Relaxed structures from a DFT study of CH2CH2I adsorbed on Rh(111) precovered with 9.9 F per nm²

They can include metastable forms and reference structures, such as a clean host or a free molecule. Learned potentials proposed many of the starting structures, and made any amorphous part.

A slab (C2F10H4IRh64), relaxed in rev-vdW-DF2 with the first 32 atoms held:
81
Lattice="10.7803 0 0 -5.3901 9.336 0 0 0 25" pbc="T T F"
Rh 0 1.556 6
Rh 2.695 1.556 6
Rh 5.39 1.556 6
Rh 8.085 1.556 6
Rh -1.347 3.89 6
Rh 1.347 3.89 6
Rh 4.043 3.89 6
Rh 6.738 3.89 6
Rh -2.695 6.224 6
Rh 0 6.224 6
Rh 2.695 6.224 6
Rh 5.39 6.224 6
Rh -4.043 8.558 6
Rh -1.348 8.558 6
Rh 1.348 8.558 6
Rh 4.043 8.558 6
Rh 1.347 0.778 8.2
Rh 4.043 0.778 8.2
Rh 6.738 0.778 8.2
Rh 9.433 0.778 8.2
Rh 0 3.112 8.2
Rh 2.695 3.112 8.2
Rh 5.39 3.112 8.2
Rh 8.085 3.112 8.2
Rh -1.347 5.446 8.2
Rh 1.347 5.446 8.2
Rh 4.043 5.446 8.2
Rh 6.738 5.446 8.2
Rh -2.695 7.78 8.2
Rh 0 7.78 8.2
Rh 2.695 7.78 8.2
Rh 5.39 7.78 8.2
Rh -0.008 4.67 10.346
Rh 5.396 4.676 10.341
Rh -0.007 0.023 10.407
Rh 2.681 0.018 10.383
Rh 5.4 0.02 10.379
Rh 8.078 0.01 10.391
Rh 1.333 2.344 10.373
Rh 4.034 2.34 10.378
Rh 6.709 2.346 10.428
Rh 9.409 2.323 10.362
Rh 2.707 4.658 10.372
Rh 8.075 4.651 10.409
Rh -4.042 7.006 10.419
Rh -1.355 7.009 10.416
Rh 1.349 6.992 10.404
Rh 4.041 7.014 10.39
Rh -0.021 1.555 12.549
Rh 2.637 1.586 12.514
Rh 8.068 1.554 12.537
Rh -1.348 3.856 12.509
Rh 1.361 3.886 12.494
Rh 4.033 3.882 12.512
Rh 6.763 3.891 12.546
Rh 2.719 6.258 12.517
Rh 5.39 6.272 12.508
Rh 1.373 8.541 12.525
Rh -1.362 8.579 12.505
Rh 5.384 1.483 12.577
Rh -2.665 6.276 12.558
Rh -0.017 6.251 12.552
Rh -4.027 8.573 12.646
Rh 4.077 8.574 12.592
F 5.298 3.087 14.074
F 1.387 5.33 14.083
F 4.152 5.688 14.148
F 4.489 0.305 14.193
F -0.414 2.956 14.154
F 7.008 5.272 14.157
F -1.256 6.27 14.235
F 2.421 2.161 14.374
F 1.357 8.311 14.442
F 7.866 1.691 14.462
C -3.67 8.505 14.736
H -2.731 7.944 14.88
H 1.886 0.229 14.976
I 4.122 8.833 15.193
H 5.871 6.808 15.401
C 6.041 7.876 15.571
H -4.57 8.063 16.645

A slab (C2F10H4IRh64), relaxed in rev-vdW-DF2 with the first 32 atoms held:
81
Lattice="10.7803 0 0 -5.3901 9.336 0 0 0 25" pbc="T T F"
Rh 0 1.556 6
Rh 2.695 1.556 6
Rh 5.39 1.556 6
Rh 8.085 1.556 6
Rh -1.347 3.89 6
Rh 1.347 3.89 6
Rh 4.043 3.89 6
Rh 6.738 3.89 6
Rh -2.695 6.224 6
Rh 0 6.224 6
Rh 2.695 6.224 6
Rh 5.39 6.224 6
Rh -4.043 8.558 6
Rh -1.348 8.558 6
Rh 1.348 8.558 6
Rh 4.043 8.558 6
Rh 1.347 0.778 8.2
Rh 4.043 0.778 8.2
Rh 6.738 0.778 8.2
Rh 9.433 0.778 8.2
Rh 0 3.112 8.2
Rh 2.695 3.112 8.2
Rh 5.39 3.112 8.2
Rh 8.085 3.112 8.2
Rh -1.347 5.446 8.2
Rh 1.347 5.446 8.2
Rh 4.043 5.446 8.2
Rh 6.738 5.446 8.2
Rh -2.695 7.78 8.2
Rh 0 7.78 8.2
Rh 2.695 7.78 8.2
Rh 5.39 7.78 8.2
Rh 4.032 2.331 10.344
Rh 5.388 4.674 10.343
Rh 2.689 0.012 10.376
Rh 5.406 0.007 10.365
Rh 8.081 0.009 10.378
Rh 10.777 0 10.373
Rh 1.326 2.338 10.384
Rh 6.712 2.349 10.396
Rh 9.416 2.331 10.384
Rh 0.012 4.653 10.404
Rh 2.701 4.659 10.39
Rh 8.079 4.658 10.396
Rh -1.343 7 10.424
Rh 1.363 6.981 10.413
Rh 4.049 7 10.412
Rh 6.74 6.99 10.406
Rh 5.39 1.525 12.529
Rh 2.652 1.56 12.497
Rh 8.042 1.581 12.509
Rh -1.343 3.86 12.533
Rh 4.056 3.876 12.486
Rh 6.735 3.881 12.528
Rh 5.385 6.276 12.547
Rh -1.334 8.598 12.502
Rh 1.371 8.552 12.528
Rh 4.058 8.581 12.546
Rh -0.01 1.518 12.572
Rh 1.339 3.81 12.569
Rh -2.661 6.272 12.551
Rh -0.024 6.252 12.564
Rh 2.742 6.259 12.561
Rh -3.995 8.562 12.63
F 5.105 3.302 14.139
F 1.341 5.404 14.061
F 6.832 5.479 14.113
F 4.443 0.465 14.172
F 2.106 2.56 14.243
F 4.06 6.185 14.246
F -1.271 6.538 14.227
F 7.622 1.81 14.417
F -1.207 3.785 14.443
F 1.426 8.365 14.442
C -3.571 8.586 14.701
H 2.269 0.233 14.896
I 9.803 0.378 14.933
H -2.82 7.801 14.888
H 5.546 7.358 15.463
C -4.771 8.348 15.55
H -4.6 8.61 16.607

A slab (C2F10H4IRh64), relaxed in rev-vdW-DF2 with the first 32 atoms held:
81
Lattice="10.7803 0 0 -5.3901 9.336 0 0 0 25" pbc="T T F"
Rh 0 1.556 6
Rh 2.695 1.556 6
Rh 5.39 1.556 6
Rh 8.085 1.556 6
Rh -1.347 3.89 6
Rh 1.347 3.89 6
Rh 4.043 3.89 6
Rh 6.738 3.89 6
Rh -2.695 6.224 6
Rh 0 6.224 6
Rh 2.695 6.224 6
Rh 5.39 6.224 6
Rh -4.043 8.558 6
Rh -1.348 8.558 6
Rh 1.348 8.558 6
Rh 4.043 8.558 6
Rh 1.347 0.778 8.2
Rh 4.043 0.778 8.2
Rh 6.738 0.778 8.2
Rh 9.433 0.778 8.2
Rh 0 3.112 8.2
Rh 2.695 3.112 8.2
Rh 5.39 3.112 8.2
Rh 8.085 3.112 8.2
Rh -1.347 5.446 8.2
Rh 1.347 5.446 8.2
Rh 4.043 5.446 8.2
Rh 6.738 5.446 8.2
Rh -2.695 7.78 8.2
Rh 0 7.78 8.2
Rh 2.695 7.78 8.2
Rh 5.39 7.78 8.2
Rh -0.009 4.649 10.346
Rh 5.389 4.67 10.341
Rh -0.002 0.012 10.402
Rh 2.668 0.018 10.397
Rh 5.37 0.024 10.372
Rh 8.097 0.021 10.391
Rh 1.337 2.343 10.419
Rh 4.046 2.345 10.421
Rh 9.433 2.329 10.408
Rh 6.745 2.353 10.403
Rh 2.708 4.651 10.364
Rh 8.054 4.672 10.403
Rh -1.353 6.98 10.371
Rh 1.371 7.01 10.373
Rh 4.049 7.008 10.403
Rh 6.717 7.012 10.39
Rh 8.102 1.565 12.547
Rh 1.326 3.882 12.52
Rh 4.003 3.883 12.536
Rh 6.753 3.885 12.529
Rh 0.009 6.207 12.471
Rh -2.633 6.251 12.532
Rh 2.678 6.276 12.503
Rh 5.387 6.264 12.532
Rh -1.352 8.531 12.499
Rh 1.328 8.547 12.52
Rh -4.058 8.579 12.534
Rh 5.361 1.457 12.575
Rh 2.673 1.567 12.567
Rh -1.339 3.89 12.578
Rh 4.028 8.573 12.554
Rh -0.002 1.58 12.659
F 5.43 3.034 14.063
F 1.231 5.379 14.125
F 3.971 5.421 14.078
F 6.8 5.494 14.107
F 5.927 0.011 14.209
F -1.609 7.35 14.197
F -4.06 8.339 14.436
F 7.907 1.63 14.46
F 2.899 1.689 14.482
F 3.817 8.336 14.45
C 0.004 1.53 14.774
H 0.874 0.881 14.955
H 9.847 1 14.986
I -1.456 4.213 15.178
H 1.083 3.35 15.378
C 0.169 2.776 15.563
H 0.058 2.583 16.643

A slab (C2F10H4IRh64), relaxed in rev-vdW-DF2 with the first 32 atoms held:
81
Lattice="10.7803 0 0 -5.3901 9.336 0 0 0 25" pbc="T T F"
Rh 0 1.556 6
Rh 2.695 1.556 6
Rh 5.39 1.556 6
Rh 8.085 1.556 6
Rh -1.347 3.89 6
Rh 1.347 3.89 6
Rh 4.043 3.89 6
Rh 6.738 3.89 6
Rh -2.695 6.224 6
Rh 0 6.224 6
Rh 2.695 6.224 6
Rh 5.39 6.224 6
Rh -4.043 8.558 6
Rh -1.348 8.558 6
Rh 1.348 8.558 6
Rh 4.043 8.558 6
Rh 1.347 0.778 8.2
Rh 4.043 0.778 8.2
Rh 6.738 0.778 8.2
Rh 9.433 0.778 8.2
Rh 0 3.112 8.2
Rh 2.695 3.112 8.2
Rh 5.39 3.112 8.2
Rh 8.085 3.112 8.2
Rh -1.347 5.446 8.2
Rh 1.347 5.446 8.2
Rh 4.043 5.446 8.2
Rh 6.738 5.446 8.2
Rh -2.695 7.78 8.2
Rh 0 7.78 8.2
Rh 2.695 7.78 8.2
Rh 5.39 7.78 8.2
Rh 5.372 0.002 10.411
Rh 8.079 0.001 10.396
Rh 10.773 0.004 10.386
Rh 1.341 2.324 10.395
Rh 4.026 2.332 10.367
Rh 6.735 2.329 10.373
Rh 9.43 2.326 10.395
Rh 0.011 4.649 10.391
Rh 5.379 4.643 10.413
Rh 2.709 4.679 10.392
Rh 8.061 4.677 10.393
Rh -1.335 6.998 10.354
Rh 1.358 7.007 10.395
Rh 4.042 7.006 10.392
Rh 6.725 7.007 10.363
Rh -2.716 9.332 10.374
Rh 2.687 1.505 12.526
Rh 5.368 1.528 12.518
Rh 8.08 1.535 12.534
Rh -1.343 3.914 12.512
Rh 1.343 3.901 12.515
Rh 0.016 6.203 12.522
Rh 5.405 6.206 12.509
Rh -2.681 6.252 12.5
Rh -1.351 8.541 12.534
Rh 1.327 8.565 12.54
Rh 3.987 3.921 12.577
Rh 6.78 3.928 12.573
Rh 2.704 6.28 12.551
Rh -4.095 8.594 12.555
Rh 4.04 8.609 12.573
Rh -0.003 1.633 12.668
F 5.411 2.995 14.062
F 2.574 3.818 14.19
F 8.229 4.177 14.188
F -2.325 7.507 14.155
F 3.124 1.132 14.396
F 7.88 1.5 14.45
F -0.046 5.857 14.408
F 5.578 5.888 14.434
F 0.857 8.69 14.397
F 2.806 6.489 14.451
C -0.105 2.258 14.701
H -1.176 2.426 14.859
H 0.464 3.19 14.853
I 5.311 8.514 14.931
C 0.436 1.212 15.611
H 1.53 1.15 15.646
H -0.012 1.25 16.616

A slab (F10Rh64), relaxed in rev-vdW-DF2 with the first 32 atoms held:
74
Lattice="10.7803 0 0 -5.3901 9.336 0 0 0 25" pbc="T T F"
Rh 0 1.556 6
Rh 2.695 1.556 6
Rh 5.39 1.556 6
Rh 8.085 1.556 6
Rh -1.347 3.89 6
Rh 1.347 3.89 6
Rh 4.043 3.89 6
Rh 6.738 3.89 6
Rh -2.695 6.224 6
Rh 0 6.224 6
Rh 2.695 6.224 6
Rh 5.39 6.224 6
Rh -4.043 8.558 6
Rh -1.348 8.558 6
Rh 1.348 8.558 6
Rh 4.043 8.558 6
Rh 1.347 0.778 8.2
Rh 4.043 0.778 8.2
Rh 6.738 0.778 8.2
Rh 9.433 0.778 8.2
Rh 0 3.112 8.2
Rh 2.695 3.112 8.2
Rh 5.39 3.112 8.2
Rh 8.085 3.112 8.2
Rh -1.347 5.446 8.2
Rh 1.347 5.446 8.2
Rh 4.043 5.446 8.2
Rh 6.738 5.446 8.2
Rh -2.695 7.78 8.2
Rh 0 7.78 8.2
Rh 2.695 7.78 8.2
Rh 5.39 7.78 8.2
Rh 2.681 0.01 10.35
Rh 8.085 0 10.348
Rh -1.346 2.337 10.345
Rh -1.343 6.992 10.347
Rh 5.375 0.007 10.406
Rh 1.334 2.325 10.411
Rh 4.047 2.325 10.416
Rh 6.747 2.326 10.395
Rh 5.392 4.635 10.43
Rh 0.006 4.66 10.409
Rh 2.712 4.674 10.403
Rh 8.065 4.676 10.397
Rh 1.343 7.015 10.383
Rh 4.053 6.996 10.359
Rh 6.73 6.993 10.352
Rh 5.388 9.315 10.408
Rh 2.658 1.527 12.532
Rh 8.13 1.55 12.503
Rh -1.326 3.911 12.536
Rh 1.321 3.896 12.549
Rh -2.692 6.237 12.503
Rh 0.003 6.216 12.528
Rh 5.402 6.23 12.53
Rh 2.697 6.256 12.512
Rh -1.364 8.55 12.51
Rh 4.065 8.526 12.52
Rh -4.059 8.559 12.523
Rh 1.31 8.559 12.521
Rh 5.371 1.494 12.581
Rh -0.016 1.553 12.552
Rh 3.969 3.939 12.59
Rh 6.795 3.936 12.586
F 5.365 3.129 14.054
F 2.97 7.62 14.126
F -2.698 7.767 14.07
F 6.173 0.358 14.205
F 9.481 1.282 14.175
F 8.219 3.902 14.2
F 2.519 4.116 14.207
F 2.705 1.331 14.432
F 5.502 6.208 14.438
F -0.053 6.277 14.437
